DFT results

Compound  Space group  System  Theory  Remark  Result
hydroxylated wurtzite ZnO(10-10), with 3.0 terminal OH, 3.0 bridging OH and 3.0 H2O per nm²  -  surface O atom (bonded to 2 H and Zn; donating 2 H bonds to O; level with the surface's top heavy atom; one of 4 alike)  r2SCAN on r2SCAN+rVV10 geometries  -  O Bader charge (ground state) -1.35 e; Q_Bader of O (final state, incl. core-hole charge) -0.85 e
alpha-SnO  P4/nmm  point defect Bi_Sn  DD-RSH-CAM  this method missed its lab check  most positive stable charge 1 e; lowest stable charge state 0.00 e